| formula | symmetry | case | functional | remark | result |
|---|---|---|---|---|---|
| TaN | P6̄2m | Hf solute, rich limits set by the pure elements or spontaneous vacancies, ignoring other compounds | RPBE on r2SCAN geometries | the same calculation in r2SCAN missed its lab check; may not be converged with the cell's size; this route is in doubt | equilibrium activation energy for diffusion by the Ta vacancy mechanism, relative to its most stable site (Ta-rich limit) 5.75 eV; Q (V_Ta mechanism, equilibrium, N-rich, from the most stable site) 3.78 eV |
| TaC | Fm3̄m | Sc solute, rich limits set by the pure elements or spontaneous vacancies, ignoring other compounds | r2SCAN | this method missed its lab check; this route is in doubt | equilibrium activation energy for diffusion by the Ta vacancy mechanism, relative to its most stable site (Ta-rich limit) 8.30 eV; Q (V_Ta mechanism, equilibrium, C-rich, from the most stable site) 7.67 eV |